Calculated properties

r2SCAN+rVV10 run on clean m-HfO2(-111), ligand transfer O* + COCl2 → O-COCl* + Cl*, which hands Cl to a top Hf atom (originally bonded to 6 O), surface unit cell of 1.31 nm² (remark: the saddle may be that of another motion) finished: Bader charge on the reacting Hf atom in the transition state = 2.70 e, Bader charge on the reacting O atom in the transition state = -1.24 e, Bader charge on the reacting C atom in the transition state = 1.41 e, Bader charge on the reacting Cl atom in the transition state = -0.16 e